Calculated properties

[DD-RSH-CAM with spin-orbit coupling] BiCsS₂ in P6₃/mmc, hexagonal: calculated band gap = 1.58 eV [measured: BiCsS2 (β, CsSbS2 type, P21/c): band gap 1.43 eV]
[HSEsol] AgRbBr₃ in I4/mmm, tetragonal: calculated band gap = 0.00 eV
[HSE06] VTlCl₃ in P6₃/mmc, hexagonal: calculated band gap = 3.35 eV
[HSE06] BaAg2SnTe4 in I222: calculated band gap = 0.30 eV